First-principles data

- Fe2As in P4/nmm, #129, spins ferromagnetic: DFT (PBEsol) magnetization M 1.05 μB/atom